Computed values

hydroxylated monoclinic HfO2(-111) slab carrying 2.3 bridging and 2.3 terminal OH groups per square nanometer, band of the O-H stretch of OH bonded to Hf (one mode per cell) at the reacting site before the step O-H* + InMe3 → O-InMe2* + CH4, 1.3 nm² cell / r²SCAN+rVV10 (remark: not checked against measurements) / infrared intensity I_⊥ (per cell, field perpendicular to the surface plane) 13 km/mol
hydroxylated α-cristobalite SiO2(101) (single silanols, 4.9 OH/nm²), band of the rock of CH3 bonded to Si (mixed with the antisymmetric Si-C stretch of CH3 bonded to Si; motion of the slab's own bonds; the 3rd highest in wavenumber of 3 such; 2 modes per cell) at the reacting site before the step O-SiMe3* + SiH2(NEt2)2 → O-SiH2(NEt2)* + SiMe3(NEt2) (earlier: SiMe3(NMe2) binds at O-H and loses NMe2 as HNMe2), 1.6 nm² cell / DFT (PBEsol) (remark: not checked against measurements; less sure, as it couples to atoms that were held; rough, from few k-points) / IR band intensity per simulation cell (sum over both field directions parallel to the surface) 6.3 km/mol
β-Si3N4(0001) surface terminated with 6.0 NH2 and 6.0 NH per nm², band of the symmetric N-H stretch of NH2 bonded to Si (one mode per cell) at the reacting site before the step N-H* + N-HfCl3* → (N)2HfCl2* + HCl (earlier: HfCl4 binds at N-H and loses Cl as HCl), 1.5 nm² cell / rev-vdW-DF2 (remark: not checked against measurements) / infrared intensity I_⊥ (per cell, field perpendicular to the surface plane) 2.6 km/mol
Si(110) covered with hydrogen except at the reacting site, band of the rock of SiH2 bonded to Ge and Si (mixed with the rock of SiH3 bonded to Si; one mode per cell) at the reacting site after the step Si2H6(g) → Si2H5* + H* (at two bonded surface atoms (bare Ge and bare Ge)), 1.3 nm² cell / DFT (PBEsol) (remark: not checked against measurements; the product may have lower forms; less sure, as it couples to atoms that were held) / infrared intensity I_⊥ (per cell, field perpendicular to the surface plane) 0.5 km/mol
amorphous InGaZnO4 with 6.9 OH per nm², band of the O-H stretch of weakly hydrogen-bonded OH bonded to two Zn (one mode per cell) at the reacting site before the step O-H* + O-MoO2Cl* → (O)2MoO2* + HCl (earlier: MoO2Cl2 binds at O-H and loses Cl as HCl), 1.2 nm² cell / DFT (PBEsol) (remark: not checked against measurements; one small patch, and a learned potential made the glass; rough, from few k-points) / IR band intensity per simulation cell (sum over both field directions parallel to the surface) 120 km/mol
hydroxylated α-Al2O3(0001), with 15.3 bridging OH per nm², band of the bend of OH bonded to two Al (mixed with the Si-O stretch of O bonded to two Al and Si; the higher in wavenumber of 2 such; 7 modes per cell) at the reacting site before the step O-SiMe3* + ZnEt2 → O-ZnEt* + SiMe3Et (earlier: SiMe3(NMe2) binds at O-H and loses NMe2 as HNMe2), 1.4 nm² cell / r²SCAN+rVV10 (remark: not checked against measurements) / infrared intensity I_⊥ (per cell, field perpendicular to the surface plane) 300 km/mol
pristine Ru(0001) slab, band of the rock of CH3 bonded to three Ru (the lower in wavenumber of 2 such; one mode per cell) at the reacting site after the step InMe3 → InMe2* + Me*, 1.0 nm² cell / DFT (PBEsol) (remark: not checked against measurements; the product may have lower forms) / infrared intensity I_⊥ (per cell, field perpendicular to the surface plane) 0.0 km/mol